First-principles data

We ran HSE06 ΔSCF on an Al atom (bonded to 4 O at 1.67 to 1.89 Å; 2.7 Å from the defect's centre; 4.1 Å into the amorphous Al2O3 from the interface) at an O vacancy with added N (charge +5; 1.8 Å into the amorphous Al2O3 from the interface) in a stack of amorphous Al2O3/amorphous InGaZnO4 heterostructure (remark: atoms' shifts narrowly missed their lab check; one small model of the interface; includes a wider rearrangement of the stack; an unsure alignment; atoms move off their sites; the frozen core made Al's shifts 12% off in test molecules) and found that its XPS binding-energy shift of Al 2p from the same atom's defect-free value is 1.75 eV. We ran PBEsol ΔSCF on r2SCAN geometries on a C–vacancy defect pair (C_As–V_As) in AlAs (charge +2, atom: Al with 1 C at 1.95 Å and 2 As at 2.46 Å, 1.9 Å from the defect) (remark: such values missed their lab check, which had only other elements; one k-point can split like atoms by about 0.3 eV) and found that its Al 2p binding energy shift with respect to the pristine bulk is 1.01 eV. When an Al atom (bonded to 5 O at 1.81 to 2.00 Å; 2.7 Å from the defect's centre; 0.2 Å into the amorphous Al2O3 from the interface) at an O vacancy (charge +2; 0.5 Å into the amorphous HfO2 from the interface) in a stack of amorphous HfO2/amorphous Al2O3 heterostructure is calculated with r2SCAN ΔSCF on HSE06 geometries (remark: atoms' shifts narrowly missed their lab check; one small model of the interface; includes a wider rearrangement of the stack; atoms move off their sites; the frozen core made Al's shifts 12% off in test molecules), the XPS binding-energy shift of Al 2p from the same atom's defect-free value is 0.20 eV. When Al on Zr's site next to Y on Zr's site in monoclinic ZrO2 (space group P21/c) (charge -2, atom: Al with 6 O at 1.87 to 2.11 Å, part of the defect) is calculated with HSE06 ΔSCF on r2SCAN geometries (remark: such values missed their lab check, which had only other elements), the Al 2p core-level binding energy shift relative to substitutional Al on the Zr site in charge state -1 is -0.35 eV.